Computed values

Crystal	Symmetry	Method	Average distance from Mg to the nearest atom [Å]
Ca2MgNi2O6	Amm2, no. 38	DFT-r2SCAN	2.110